Calculated properties

compound  space group  case  functional  remark  result
RuMoGe4 (010)  P21/m, #11  7.0 Å slab  rev-vdW-DF2  -  electron work function 4.74 eV
Ti3NbS8  P-3m1  -  r2SCAN+rVV10  doubtful: it includes the strain energy of another functional's geometry  heat of formation -1.48 eV per atom